Computed values

| Formula | Space group | Case | Theory | Remark | Result |
|---|---|---|---|---|---|
| La3AlS6 | R3 | - | PET-MAD-S 1.6 (machine-learned potential) | - | G_VRH 23.30 GPa; Hill-averaged Young's modulus 62.38 GPa; Γ-point frequency of the computational cell's topmost phonon branch 345.0 1/cm; energy of mixing ΔE_mix (reference states: La2S3 and Al2S3, both in space group R-3c) 57.91 meV atom⁻¹; Poisson's ratio ν_H in the Hill approximation 0.339; polycrystalline longitudinal elastic wave velocity v_l 4.803 km/s |
| Bi3Te2S | #164 | Nb(Bi) center (next to 3 S), 1-in-18 replacement | BEEF-vdW | doubtful: it includes the strain energy of another functional's geometry | substitution energy E_sub 0.05 eV |
| AgZnGa intermetallic | - | (11-20) film, ~9 Å thick, outermost Ag replaced by Li | r2SCAN | - | work function φ 3.73 eV |
| Ti2C | P-3m1 | (11-20) surface, 9.1 Å film | r2SCAN+rVV10 | - | work function φ 3.36 eV |
| LaYAgZn intermetallic | #216 | Au(Ag) center, 1-in-8 replacement | PBEsol | - | electronic DOS in a window of about ±0.4 eV centered on the Fermi energy 1.016 states/eV per atom |
| Sc5As4Se | Immm | - | r2SCAN | - | unit-cell parameter a 3.871 angstrom; lattice parameter b 5.464 angstrom; c 19.36 angstrom |
| Pb3CdSeTe3 | Amm2 | (010) surface, 22.0 Å film | r2SCAN | doubtful: the cell's symmetry or starting geometry may have kept it from a lower structure | E_vac − E_CBM 4.29 eV |
| AuSn2 intermetallic | #15 | Al(Sn) center, 1-in-16 replacement | r2SCAN+D3(BJ)-ATM | - | electronic DOS in a window of about ±0.4 eV centered on the Fermi energy 0.399 states/eV per atom |